DFT results

dissociative ionization of gaseous SnH$_2$I into SnH$_2$ + I⁺ + 2 e⁻ by electron impact | B2GP-PLYP-D3(BJ)//ωB97X-D3(BJ) (remark: not checked against measurements) | thermochemical threshold E$_{th}$(0 K) 12.02 eV
HCOOH over fluorinated m-HfO$_2$(001) (7.6 F_br per nm²), coverage 0.95 per nm², intact | r2SCAN+rVV10 (remark: one of several forms of this termination; the surface is metastable, as it has a lower form) | Bader net charge on the adsorbed molecule or its fragments 0.01 e | adsorbate-induced shift of the vacuum level -0.52 eV
α-cristobalite SiO$_2$(101) slab with single (Q3) silanols at a coverage of 4.9 nm⁻², Hf atom (in C2H8GaHfO3; bonded to 3 O, and to 2 O of the surface) of the adsorbed product of the step Hf-O-H* + GaMe3 → Hf-O-GaMe2* + CH4 (earlier: HfCl4 binds at O-H and loses Cl as HCl, then H2O replaces the grafted group's Cl with OH, releasing HCl (three times)), coverage 0.61 per nm² | HSE06 ΔSCF on r2SCAN+rVV10 geometries (remark: not checked against measurements; the product may have lower forms; less sure for a transition metal in a compound) | XPS chemical shift of Hf 4f7/2 vs. Hf bonded to 4 Cl in HfCl$_4$(g) -1.62 eV
Si2N2O (Cmc21), vacancy of O, net spin 0 μB at charge 0 and 1 μB at charge -1 | DD-r2SCAN + one-dimensional multiphonon theory with HSE06 coupling (remark: from an extrapolated curve; such values missed their lab check badly, and real capture can be far faster) | electron capture cross section by direct multiphonon emission at 300 K for the defect in charge state 0 3.4e-16 cm²
ferroelectric orthorhombic phase of HfO$_2$ with 12.5% Ce on cation sites, the dopants filling neighbouring cation layers perpendicular to [010] one after another, stress-free, Hf28Ce4O64 cell, uniform polarization reversal with the polar and spacer layers swapping roles | DFT (PBEsol) (remark: not checked against measurements) | ΔE between final and initial polarization states, E$_{final}$ − E$_{initial}$, with dopants kept on their original sites 0.0 meV per formula unit | P$_s$ = ΔP/2 along the c axis 47.8 μC cm⁻²
an O vacancy with added H near the interface of amorphous Al2O3 on amorphous InGa3Zn2O8, 1.1 Å into the amorphous InGa3Zn2O8 from interface 1 | r2SCAN meta-GGA (remark: one site in one model; a lower structure may be missing; the passivant doesn't stay bonded at the defect; includes a wider rearrangement of the stack; not checked against measurements) | energy required to remove the H atom to a free neutral atom at fixed defect charge +2 1.78 eV
NbNiB2 (Pnma), r2SCAN structure, axes b < a < c | LAK | mean Fermi velocity v$_F$ 3.99 ×10⁵ m/s
HfCp(NMe2)3 adsorbed on Ge(100)-(2×1), with one H on each dimer atom, coverage 0.78 per nm², intact | ωB97M-V//r2SCAN+rVV10 (remark: not checked against measurements) | adsorption energy, defined as E(adsorbate/surface) − E(surface) − E(free adsorbate) -0.82 eV
amorphous InGaZnO$_4$ surface with an OH density of 6.9 nm⁻², reaction O-ZrCl3* + H2O → O-ZrCl2(OH)* + HCl (co-reactant's ligand exchange; following O-H* + ZrCl4 → O-ZrCl3* + HCl; the grafted Zr is bonded to one O and one OH of the surface), 1.16 nm² cell | RPBE//r2SCAN+rVV10 (remark: r2SCAN+rVV10 missed its lab check on barriers; a higher saddle may lie on the way; one patch of a glass that a learned potential made; other bonds change too; the reference surface relaxed to a lower form) | energy barrier measured from the adsorbed state 0.95 eV | saddle-point energy relative to the separated reactants 0.34 eV | E$_a$,rev (from adsorbed products) 0.14 eV | energetic span δE, max(E$_j$ − E$_i$) with state j after state i, desorption included 0.95 eV
a-InGaZnO (In:Ga:Zn = 4:1:1), Ga atom (bonded to 5 O at 1.84 to 2.24 Å), defect-free, quenched sample 2 | r2SCAN with semicore states (remark: such values missed their lab check; a learned potential made the glass) | ⁷¹Ga quadrupolar coupling constant C_Q 17.5 MHz
gaseous HfCl3(O2CH)⁺, doublet, cation of: trichloro(formato)hafnium | ωB97X-D3(BJ) | zero-point vibrational energy 0.751 eV | lowest normal-mode frequency (harmonic) 50 cm-1 | highest harmonic vibrational frequency 3172 cm-1
bare Cu(111) surface, ordered monolayer of the phosphonic acid C10H6F17O3P (R-PO(OH)2 → RPO3H* + ½ H2, R = 1H,1H,2H,2H-perfluorodecyl), 3.04 molecules per nm², 1 per cell | rev-vdW-DF2 (remark: this kind of calculation missed its lab check) | adlayer thickness from the outermost atom of the uncoated surface to that of the adsorbates, disregarding hydrogen 14.5 Å